derived from a search for surface states (r2SCAN+rVV10) run on Mg2ZnBeTe4 (Pc, monoclinic) (remark: may differ on a face or cut of like energy) finished: semi-local surface gap normalised to the bulk value, Eg,surf/Eg,bulk = 92 %
r2SCAN run on La2Ni7Al3 (P2/m, monoclinic), (1 0 1) face, no spin finished: γ_surf = 1.49 J m-2